Calculated properties

Cu2HgGeTe4 in Fmm2 was studied in DFT-r2SCAN, where its cell parameter a equals 8.748 Å, its b equals 8.752 Å, its unit-cell edge length c equals 11.99 Å, its crystallographic density D_x equals 6.590 g cm⁻³ and its avg. NN distance r_NN equals 2.613 Å. Experiment gives Cu2HgGeTe4 (stannite, I-42m) a density of 6.783 g/cm³ (300 K, X-ray). Fe3PtPd2Ni2 in Amm2 was studied in DFT-PBEsol, where its cell parameter a equals 2.632 Å, its b equals 14.77 Å, its unit-cell edge length c equals 5.194 Å, its crystallographic density D_x equals 11.40 g cm⁻³, its avg. NN distance r_NN equals 2.513 Å and its minimum first-shell coordination distance d_min of Fe equals 2.449 Å. TlOCl (thallium oxychloride) in Pmmn was studied in r2SCAN+D3(BJ), where its cell parameter a equals 3.691 Å, its b equals 4.212 Å, its unit-cell edge length c equals 8.113 Å, its crystallographic density D_x equals 6.737 g cm⁻³ and its avg. NN distance r_NN equals 2.347 Å. Within DFT-r2SCAN, NiGaSe2 in P-4m2 (P = 3 GPa) is found to have a cell parameter a of 3.777 Å, a unit-cell edge length c of 5.629 Å, a crystallographic density D_x of 5.920 g cm⁻³, an avg. NN distance r_NN of 2.324 Å, a minimum first-shell coordination distance d_min of Ga of 2.423 Å and a d_max from Ga to its first coordination shell of 2.423 Å.